First-principles data

ωB97X-D3(BJ) predicts that gaseous SbOF3⁻ (doublet, anion of: trifluorooxoantimony) has a lowest Hirshfeld spin population on one F atom of 0.02 and a highest Hirshfeld spin population on one F atom of 0.13. ωB97X-D3(BJ) gives gaseous MoMeF3⁻ (quartet, anion of: trifluoro(methyl)molybdenum) a lowest Hirshfeld spin population on one F atom of 0.09 and a highest Hirshfeld spin population on one F atom of 0.11. ωB97X-D3(BJ) gives gaseous IrOF4 (name: tetrafluorooxoiridium) a lowest Hirshfeld spin population on one F atom of -0.01 and a highest Hirshfeld spin population on one F atom of 0.07. ωB97X-D3(BJ) gives gaseous [(TaF5)2]⁻ (doublet, anion of: tantalum pentafluoride dimer) a lowest Hirshfeld spin population on one F atom of 0.00 and a highest Hirshfeld spin population on one F atom of 0.07. ωB97X-D3(BJ) predicts that gaseous F3NO⁺ (doublet, in loosely held pieces, cation of: trifluoramine oxide) has a lowest Hirshfeld spin population on one F atom of 0.00 and a highest Hirshfeld spin population on one F atom of 1. ωB97X-D3(BJ) predicts that gaseous SeOF4⁺ (doublet, cation of: tetrafluorooxoselenium) has a lowest Hirshfeld spin population on one F atom of 0.00 and a highest Hirshfeld spin population on one F atom of 0.04. ωB97X-D3(BJ) gives gaseous CF3COOH⁻ (doublet, anion of: trifluoroacetic acid) (remark: the ion is at best metastable) a lowest Hirshfeld spin population on one F atom of 0.01, a highest Hirshfeld spin population on one F atom of 0.04, a lowest Hirshfeld spin population on one C atom of 0.11, a highest Hirshfeld spin population on one C atom of 0.47, a Hirshfeld spin population on the OH group of 0.09 and a Hirshfeld spin population on the O atom that bears no H of 0.27. ωB97X-D3(BJ) predicts that gaseous InHF2⁺ (doublet, rearranged, cation of: difluorohydridoindium) has a lowest Hirshfeld spin population on one F atom of 0.03 and a highest Hirshfeld spin population on one F atom of 0.18. ωB97X-D3(BJ) predicts that gaseous Si(CH2tBu)F3⁻ (doublet, anion of: trifluoro(neopentyl)silane) (remark: the ion is at best metastable) has a lowest Hirshfeld spin population on one F atom of 0.02 and a highest Hirshfeld spin population on one F atom of 0.10. ωB97X-D3(BJ) gives gaseous Mo(SiH3)F5⁻ (doublet, anion of: pentafluoro(silyl)molybdenum) a lowest Hirshfeld spin population on one F atom of -0.01 and a highest Hirshfeld spin population on one F atom of 0.07. ωB97X-D3(BJ) gives gaseous WHF3⁺ (doublet, cation of: trifluorohydridotungsten) a lowest Hirshfeld spin population on one F atom of 0.02 and a highest Hirshfeld spin population on one F atom of 0.10.